Calculated properties

| Crystal | Case | Method | Remark | Result |
|---|---|---|---|---|
| an O vacancy in amorphous In-Ga-Zn oxide (In:Ga:Zn = 3:1:2) | 168-atom sample no. 1 | DD-PBE0 | a learned potential made the glass; not checked against measurements; corrected for the glass's own relaxation | percolation threshold energy for long-range hopping above the most stable site, charge state +2 1.35 eV |
| hydrogen interstitial (H_i) in amorphous In-Ga oxide with In:Ga = 1:5 | number of atoms: 180, sample index: 2 | HISS | a learned potential made the glass; the activation energy is too high, to judge by measurements | percolation threshold energy for long-range hopping above the most stable site, charge state +1 1.37 eV |